- WAg2CaS4 (No. 28): r2SCAN enthalpy of formation -0.90 eV per atom
- Ge3MoN3 (No. 164): r2SCAN enthalpy of formation -0.18 eV per atom